Computed values

Q: What does DD-r²SCAN give for Ir on Zn's site in wurtzite ZnO (space group P63mc) (net spin 0 μB at charge +3 and 1 μB at charge +2) (remark: from an extrapolated curve; such barriers missed their lab check, and real ones can be far lower)?
A: The classical electron-capture energy barrier from the crossing of the configuration-coordinate curves, initial charge +3 is 0.25 eV.

Q: What does DFT (r2SCAN) give for nitrogen in an interstitial position in ordered Hf0.5Zr0.5O2 (space group Pc, #7) (μ_tot(q = +3) = 0 μB, μ_tot(q = +2) = 1 μB, q = +3 in a metastable atomic configuration) (remark: a lower electronic state was found; the host also self-traps holes; such barriers missed their lab check, and real ones can be far lower)?
A: The E_b,p (classical, CC diagram, q = +2 before capture) is 0.15 eV and the nonradiative hole capture barrier in the Marcus approximation, charge state +2 before capture is 0.13 eV.

Q: What does DD-r²SCAN give for substitutional cadmium on the gallium site next to a gallium-site vacancy in wurtzite GaN (μ_tot(q = 0) = 2 μB, μ_tot(q = -1) = 3 μB, q = 0 in a metastable atomic configuration) (remark: the same atoms are lower as another defect; may be a broken-symmetry spin state; the spin is unsure; the carrier's state changes on the way, so the curve is extrapolated; the carrier changes its orbital on the way; from an extrapolated curve; such barriers missed their lab check, and real ones can be far lower)?
A: The classical electron-capture energy barrier from the crossing of the configuration-coordinate curves, initial charge 0 is 1.97 eV.

Q: What does HISS give for substitutional carbon on the oxygen site in monoclinic ZrO2 (space group P21/c, #14) (O site type: 3 × Zr at mean 2.09 Å, spin polarization 0 μB at q = +6 and 1 μB at q = +5) (remark: it has rearranged away from the named sites; one charge is never the lowest (negative U); an unsure charge correction; the host also self-traps holes; such barriers missed their lab check, and real ones can be far lower)?
A: The E_b,p (classical, CC diagram, q = +5 before capture) is 0.19 eV and the nonradiative hole capture barrier in the Marcus approximation, charge state +5 before capture is 0.29 eV.

Q: What does DFT (r2SCAN) give for substitutional titanium on the indium site next to an indium-site vacancy in bixbyite In2O3 (space group Ia-3, #206) (at In sites with 6 O neighbors (average 2.18 Å) and 6 O neighbors (average 2.19 Å), spin moment 1 μB in the +1 charge state and 0 μB in the 0 charge state) (remark: one charge is never the lowest (negative U); a lower electronic state was found; the host also self-traps holes; such barriers missed their lab check, and real ones can be far lower)?
A: The E_b,p (classical, CC diagram, q = 0 before capture) is 0.00 eV and the nonradiative hole capture barrier in the Marcus approximation, charge state 0 before capture is 0.00 eV.

Task: estimate the hybrid DFT (HSE06) result for substitutional hafnium on the silicon site next to fluorine in an interstitial position in α-quartz SiO2 (μ_tot(q = 0) = 1 μB, μ_tot(q = -1) = 0 μB, q = 0 in a metastable atomic configuration) (remark: the carrier changes its orbital on the way; from an extrapolated curve; such barriers missed their lab check, and real ones can be far lower).
Answer: E_b,p (classical, CC diagram, q = -1 before capture) 0.02 eV

Q: What does hybrid DFT (HSE06) give for substitutional oxygen on the nitrogen site next to hydrogen in an interstitial position in β-Si3N4 (on N bonded to 3 Si at 1.74 Å on average, magnetization 0 μB per cell at charge -2 and 1 μB per cell at charge -3, not the lowest-energy form at charge -2) (remark: it has rearranged away from the named sites; one charge is never the lowest (negative U); the pair isn't bound at some charges; such barriers missed their lab check, and real ones can be far lower)?
A: The classical electron-capture energy barrier from the crossing of the configuration-coordinate curves, initial charge -2 is 0.24 eV.

Task: estimate the DFT (r2SCAN) result for substitutional germanium on the lanthanum site in hexagonal La2O3 (μ_tot(q = 0) = 1 μB, μ_tot(q = -1) = 0 μB, q = -1 in a metastable atomic configuration) (remark: one charge is never the lowest (negative U); the host also self-traps holes; such barriers missed their lab check, and real ones can be far lower).
Answer: E_b,p (classical, CC diagram, q = -1 before capture) 0.15 eV and nonradiative hole capture barrier in the Marcus approximation, charge state -1 before capture 0.06 eV